DFT results

According to DFT-HSE06, interstitial Fe in diamond cubic Si (space group Fd-3m) (charge 0, spin 1, about Td symmetry, nucleus: Si with 4 Si at 2.35 to 2.36 Å, 4.72 Å from the atom with the most spin, mean of 4 alike) has a site spin magnetisation (Voronoi-cell integration) of -0.005 electrons and a site-projected net spin of p character (PAW sphere) of -0.001 electrons.

According to DD-PBE0 on HSE06 geometries, a defect pair of lanthanum replacing hafnium and an oxygen vacancy defect in baddeleyite-type hafnium oxide (charge 0, spin 1/2, on the O site with 3 Hf at a mean 2.08 Å, about C1 symmetry, nucleus: Hf with 6 O at 2.01 to 2.24 Å, 3.57 Å from the atom with the most spin) has a site spin magnetisation (Voronoi-cell integration) of 0.229 electrons.

At the PBEsol on HSE06 geometries level, B on Si's site next to P on Si's site in β-Si3N4 (space group P63/m) (charge -1, spin 1/2, about C1 symmetry, nucleus: Si with 4 N at 1.75 to 1.79 Å, 2.52 Å from the atom with the most spin) (remark: this charge is never the stable one) shows a site spin magnetisation (Voronoi-cell integration) of 0.126 electrons.

According to r2SCAN on HSE06 geometries, iron replacing silicon in 4H-silicon carbide (4H polytype, charge -1, spin 5/2, on the hexagonal site of Si, about C3v symmetry, nucleus: C with 4 Si at 1.87 to 1.89 Å, 4.77 Å from the atom with the most spin, mean of 6 alike) has a site spin magnetisation (Voronoi-cell integration) of 0.018 electrons.

At the PBEsol on HSE06 geometries level, a defect pair of boron replacing silicon and boron replacing silicon in quartz (silica) (space group P3_221, No. 154) (charge -1, spin 1/2, about C1 symmetry, nucleus: Si with 4 O at 1.60 to 1.63 Å, 3.81 Å from the atom with the most spin) shows a site spin magnetisation (Voronoi-cell integration) of 0.002 electrons.